spin-polarized r2SCAN+rVV10 on geometries relaxed without spin predicts that t-PbTiO$_{3}$(001) (space group P4mm) between VN(001) electrodes in short circuit (16 cation planes thick, ending in TiO2 below and PbO above, rock-salt VN strained to fit the film, abrupt single-domain model, at the bottom electrode) (remark: the same calculation in r2SCAN+rVV10 missed its lab check; the electrode is strained by up to 5.3%; sensitive to spin; carriers spilled into the film in r2SCAN+rVV10, so barriers and fields reflect a pinned band edge, not the interface; electrons in the film probably pin an interface's barrier; sensitive to the k-mesh; includes any change in the interface's bonding) has a change in electron Schottky barrier height on polarization reversal (P away from minus toward the electrode) of 0.31 eV.
rev-vdW-DF2 gives atomic Cl adsorbed on Si-terminated NbSi2(10-12) precovered with 7.8 CH3 per nm² (1.53 nm² cell) (remark: this method missed its lab check on clean surfaces; the surface itself rearranges; may include a further rebuilding of the surface) a ΔE$_{ads}$ (negative for stable adsorption) of -3.49 eV and a change in adsorption energy relative to the clean surface (positive = weaker binding) of 0.24 eV.
hybrid DFT (HSE06) predicts that Al incorporated on the Hf sublattice adjacent to Y incorporated on the Hf sublattice in monoclinic HfO$_{2}$ (charge -1, spin 1/2, about C1 symmetry, nucleus: Al with 6 O at 1.85 to 2.16 Å, part of the defect, 1.88 Å from the atom with the most spin) (remark: this charge is never the stable one; the isotropic part lacks core polarization) has an isotropic ²⁷Al HFCC of -13.1 MHz and a b(²⁷Al) = (A$_{∥}$ − A$_{iso}$)/2 of 0.82 MHz.
DD-PBE0 on HSE06 geometries predicts that F incorporated on the C sublattice adjacent to vanadium incorporated on the Si sublattice in 4H-SiC (4H polytype, charge 0, spin 1, on the hexagonal site of Si and the quasi-cubic site of C, about Cs symmetry, nucleus: C with 3 Si at 1.85 to 1.87 Å and 1 V at 2.01 Å, 2.01 Å from the atom with the most spin, mean of 2 alike) has an isotropic ¹³C hyperfine coupling constant of -13.3 MHz, an axial component b of the carbon-13 hyperfine tensor (A∥ = a + 2b) of 0.45 MHz and a Voronoi atomic spin population ρ of -0.011 electrons.
PBEsol on HSE06 geometries predicts that Cl on O's site next to a vacancy of O in monoclinic ZrO2 (space group P21/c) (charge +2, spin 1/2, on the O site with 3 Zr at a mean 2.09 Å and the O site with 3 Zr at a mean 2.09 Å, about C1 symmetry, nucleus: Zr with 6 O at 2.05 to 2.27 Å, with the most spin) (remark: hardly checked against measurements for such a metal; much of the isotropic part may be the PAW potential's error; the isotropic part is numerically unsure by about 3 MHz; the orbital term is left out, and may be large; the isotropic part lacks core polarization) has an isotropic component of the ⁹¹Zr hyperfine tensor of -29.2 MHz.
RPBE//rev-vdW-DF2 predicts that the reaction AlH2Cl* → AlHCl* + H* on Al/Cu-terminated θ-CuAl2(101) (remark: this method puts whole depositions too far uphill) has a reaction energy at infinite separation of the adsorbed species of -0.19 eV.
optB88-vdW//rev-vdW-DF2 gives the decomposition of *Ir(CH$_{2}$CHCH$_{2}$)$_{3}$ to *Ir(CH$_{2}$CHCH$_{2}$)$_{2}$ and *CH$_{2}$CHCH$_{2}$ on NH-modified Ir(111) (NH coverage 5.6 nm⁻²) (in-plane cell area 1.61 nm²) (remark: the same calculation in rev-vdW-DF2 missed its lab check on clean surfaces' barriers; the layer has a lower arrangement that the search missed; the search may have missed a lower arrangement of the layer; any barrier to entering the layer is left out; no saddle, and the path may rise further) a peak energy of the proposed reaction pathway with respect to the gaseous reactant of -0.06 eV.
DFT (r2SCAN) gives Zr incorporated on the Ga sublattice in GaAs (net spin moment: 0 μB for charge +1, 1 μB for charge 0) (remark: such energies were too low in their lab check) a vertical absorption energy for exciting an electron from the defect at charge 0 to the conduction band of 0.16 eV, a vertical emission energy for radiative hole capture at charge state 0 of 0.80 eV and an E$_{opt}$ (vertical), hole photoionization to the valence band from charge +1 of 0.95 eV.
HSE06 at r2SCAN's lattice gives N incorporated on the O sublattice adjacent to Ti incorporated on the Hf sublattice in ordered Hf$_{0.5}$Zr$_{0.5}$O$_{2}$ (space group Pc, monoclinic) (orthorhombic (polar), (001) planes occupied alternately by Hf and Zr, defect charge +3, O site with CN = 3, C1 local symmetry) a ⟨d(N–O)⟩ over 2 O neighbors of the defect N of 1.421 angstrom.
LAK on r2SCAN geometries predicts that an O atom (bonded to 4 Zn; 2.80 Å from the defect) at an O vacancy holding one H (charge -1; as H on metal; the missing O was bonded to 4 Zn; nearest metals Zn at 1.9 Å, Zn at 1.9 Å, Zn at 2.0 Å, Zn at 2.5 Å and In at 3.0 Å) in amorphous In-Zn-O with In:Zn = 1:5 (remark: such values missed their lab check; a learned potential made the glass; it may ionize in a larger cell; metals trap two of the electrons, and in HSE06 such forms are almost never as stable as charge +1) has a ¹⁷O C_Q of 4.05 MHz.
HISS predicts that an O vacancy with added F near the interface of monoclinic HfO$_{2}$(001) on amorphous SiO$_{2}$ (at a depth of 5.9 Å in monoclinic HfO$_{2}$ from interface 1) (remark: one site in one model; not checked against measurements) has an energy gain on capture of a free F atom (positive if bound) without change of the charge state +1 of 7.22 eV, an energy gain on capture of a free F atom (positive if bound) without change of the charge state 0 of 5.70 eV, an energy gain on capture of a free F atom (positive if bound) without change of the charge state -1 of 5.53 eV, a binding energy (positive if bound) relative to a free F atom (Fermi level at the VBM of monoclinic HfO2) of 3.08 eV, a binding energy (positive if bound) relative to a free F atom (Fermi level at mid-gap of monoclinic HfO2) of 6.34 eV and a binding energy (positive if bound) relative to a free F atom (Fermi level at the CBM of monoclinic HfO2) of 5.40 eV.
PBE0-D3(BJ)/SMD//B3LYP-D4 gives the aqueous cleavage of the In-P bond of In(OH)2(H2O)-PH2 (a cluster model of InP) by water (6 further explicit waters, in pure water, hydrolysis) (remark: this method missed its lab check; in ωB97M-V/SMD it lies below a neighboring minimum, so is no barrier from that side; includes the metal's uptake of water; the metal may hold too few waters) a ΔG(isolated reactants → transition state 2) for cleavage of the In–P bond at 25 °C of 25.8 kJ/mol.
DFT (r2SCAN) gives an extra S atom in amorphous Ru50Ta50 (in one cell, at the most stable site, with nearby atoms Ta 2.38, Ru 2.39, Ta 2.40, Ta 2.54, Ta 2.57, Ru 2.58, Ta 2.74, Ta 2.85 Å away, without zero-point energy) (remark: not checked against measurements; a learned potential made the glass) a solution energy E$_{sol}$ at the lowest-energy site (per atom, referenced to triplet S$_{2}$ gas) of -2.07 eV.
hybrid DFT (HSE06) predicts that Cu incorporated on the Zn sublattice adjacent to N incorporated on the O sublattice in ZnO (minimum-energy configuration at every charge state) (remark: not checked against measurements) has a lowest diagonal component of the elastic dipole tensor in its principal axes, for charge state -1 and a Fermi level at the valence band edge (positive if it swells the crystal) of -0.4 eV, a middle principal elastic dipole moment at charge -1, Fermi level at VBM (sign convention: positive expands the crystal) of 0.9 eV and a largest elastic dipole eigenvalue at charge -1, Fermi energy at the valence-band maximum (positive if the lattice expands) of 0.9 eV.
RPBE//rev-vdW-DF2 predicts that breakdown of Mo(C$_{6}$H$_{6}$)$_{2}$ already adsorbed on molybdenum (111) into Mo(C$_{6}$H$_{6}$)* and C$_{6}$H$_{6}$* (remark: this method puts whole depositions too far uphill) has a reaction energy at infinite separation of the adsorbed species of -3.66 eV.
DFT (r2SCAN) predicts that an extra Cl atom in amorphous Ru70Ta30 (in one cell, at the most stable site, with nearby atoms Ru 2.34, Ru 2.38, Ta 2.46, Ta 2.49, Ru 2.84 Å away) (remark: a learned potential made the glass) has a Cl vib. freq. (lowest of 3, fixed host) of 230 cm-1, a second-highest of the three vibrational frequencies of Cl in the frozen host of 273 cm-1 and a ν$_{max}$ of the three Cl modes (host fixed) of 297 cm-1.
r2SCAN+rVV10 predicts that wurtzite Zn0.67Mg0.33O with Sn on 4.17% of the cation sites and compensating vacancies on 4.17% of the cation sites (stress-free, one quasi-random Zn28Mg16Sn2O48 cell, lowest unconstrained path found for polarization reversal in 48 formula units) (remark: not checked against measurements) has a ferroelectric switching barrier of 13.2 meV per formula unit.
CCSD(T)//ωB97X-D3(BJ) predicts that gaseous BMe2(NEt2) (name: (diethylamino)dimethylborane) (remark: not checked against measurements) has an adiabatic ionization potential of 8.35 eV.
HISS + one-dimensional multiphonon theory with HSE06 coupling predicts that Zr incorporated on the Ga sublattice in GaP (net spin moment: 1 μB for charge 0, 2 μB for charge -1) (remark: other routes probably dominate; such values missed their lab check badly, and real capture can be far faster) has an electron capture cross section by direct multiphonon emission at 300 K for the defect in charge state 0 of 8.3e-17 cm².
rev-vdW-DF2 predicts that Al(CH$_{3}$O)Cl/D0_23-ZrAl$_{3}$(110) (Al-terminated) has a net atoms-in-molecules (AIM) charge of the adsorbate of -0.65 e, a ΔΦ$_{ads}$ at an area of 1.47 nm² per adsorbate of 0.04 eV and a largest harmonic frequency of the adsorbed species of 3037 cm-1.
optB88-vdW//rev-vdW-DF2 gives the reaction Ni(dmap)2* → Ni(CH3N(CH3)CH2C(CH3)O)(dmap)* + H* on Ni/Si-terminated NiSi(111) precovered with 3.9 I per nm² (1.54 nm² cell, dmap: 1-dimethylamino-2-propoxide) (remark: the same calculation in rev-vdW-DF2 missed its lab check on clean surfaces' barriers; the saddle has no imaginary mode on a rigid slab) an E$_{TS}$ − E$_{IS}$, with the adsorbed reactant as initial state of 2.29 eV.
hybrid DFT (HSE06) predicts that Li incorporated on the Al sublattice adjacent to S incorporated on the N sublattice in AlN (minimum-energy configuration at every charge state) (remark: not checked against measurements) has a relaxation volume of the defect with charge +1, electron chemical potential at the VBM of 13.2 Å^3, a ΔV$_{rel}$ (q = +1, E$_{F}$ = E$_{C}$) of 20.2 Å^3, a biaxial strain coefficient of the formation energy ((001) plane, tensile strain positive) in charge state +1, Fermi energy at the valence-band maximum of -225 meV/%, a dE_f/dε for uniaxial stress ∥ [100] (ε > 0 in tension, q = +1, E$_{F}$ = E$_{VBM}$, min. over orientations) of -85 meV/% and a max ∂E$_{form}$/∂ε for [100] uniaxial stress, tension positive, maximum taken over orientations, charge state q = +1, ε$_{F}$ = VBM of -70 meV/%.
r2SCAN+rVV10//rev-vdW-DF2 gives SiI3N(C(CH3)(NCH3))(CH3) adsorbed on Co/Si-terminated CoSi2(110) (remark: the same calculation in rev-vdW-DF2 missed its lab check; a lower, chelated state may have been missed; some starts fell apart, so it may be short-lived) a ΔE$_{ads}$ (negative for stable adsorption) of -1.24 eV and an E$_{form}$ relative to CH$_{4}$, NH$_{3}$, SiH$_{4}$, HI and H$_{2}$ gases of 1.10 eV.
DD-PBE0 on HSE06 geometries gives N on O's site next to N on O's site in InGaZnO4 (space group P2/m) (Ga and Zn ordered in rows, charge -1, spin 1/2, on the O site with 2 Ga and 2 Zn at a mean 2.03 Å and the O site with 2 Ga and 2 Zn at a mean 2.03 Å, about C1 symmetry) a sum of Ga atomic spin populations of -0.01 electrons, a sum of In atomic spin populations of 0.00 electrons, a sum of N atomic spin populations of 0.84 electrons, a sum of O atomic spin populations of 0.14 electrons and a sum of Zn atomic spin populations of 0.03 electrons.